PET-OMAD-S (machine-learned potential) run on Cu2 Ge1 S2 Te2 Zn1 (Fmm2, no. 42), neutral zinc-on-tellurium antisite defect (Zn_Te), supercell size: 32 atoms, reference: pure elements finished: ΔE_f = 1.24 eV